## monoclinic PbMg2I3Br3 (Pm, no. 6)
PBEsol+D3(BJ) results
mean atomic volume: 30.0 A^3/atom

## trigonal ordered CuIn0.5Al0.5O2 (P-3m1, no. 164), (10-10) surface, 8.0 Å thick
DFT-PBEsol results
E_vac − E_CBM: 4.46 eV